DFT results

* Ga₂ZnSc [Cmcm]: r2SCAN meta-GGA colour CIELAB (L*) 79, colour CIELAB (a*) 1, colour CIELAB (b*) -1, colour CIELAB (C*) 2
* La2Pd3Al9 [C2/c]: r2SCAN meta-GGA states at the Fermi level per eV per atom of its element (La 5d) 1.00, states at the Fermi level per eV per atom of its element (La 4f) 0.083, states at the Fermi level per eV per atom of its element (Pd 4d) 0.25, states at the Fermi level per eV per atom of its element (Al 3p) 0.20
* C₆H₁₃Cl₃CoN₂ [P2₁]: r2SCAN+rVV10 other spins edge below the valence band top 0.68 eV, other spins edge above the conduction band bottom 2.20 eV
* Cu2ZnSi [R-3m]: r2SCAN meta-GGA states at the Fermi level 0.24 per eV per atom
* AgC₂N₂H₄S [P1̄]: r2SCAN+rVV10 shear modulus 8.2 GPa, Young's modulus 22.1 GPa, Poisson ratio 0.35, density 2.83 g/cm³, hydrostatic bulk modulus 21.5 GPa, universal anisotropy index 3.4
* ZnY₂S₄ [Pnma]: r2SCAN meta-GGA distance to the next valence band 0.00 eV
* Rh₂CoF₁₁ [Iba2]: r2SCAN+U+rVV10 computed band gap 0.00 eV
* AlPtLa₂ [Amm2]: r2SCAN meta-GGA nearest neighbours (Pt–Al) 2.54 Å, nearest neighbours (La–Pt) 2.96 Å, nearest neighbours (La–Al) 3.15 Å